Computed values

Compound & Space group & System & Theory & E$_{surf}$ [J/m^2] \\
\hline
TbCoGe & Pnma & (101) surface & r2SCAN & 1.13 \\